Computed values

compound & symmetry & case & theory & WF [eV] \\
\hline
barium tantalum sulfide Ba$_2$TaS$_4$ & I4/mmm, No. 139 & (1 1 0) surface & r2SCAN+rVV10 & 3.68 \\
ThHg$_2$ intermetallic & P6$_3$/mmc, No. 194 & (20-23) surface & DFT (r2SCAN) & 3.71 \\
La$_4$Ir intermetallic & I4$_1$/amd, No. 141 & (1 0 1) surface & DFT-PBEsol & 2.79 \\
Sr$_3$Bi$_4$ intermetallic & Cmcm, No. 63 & (0 1 0) surface & DFT (r2SCAN) & 3.81 \\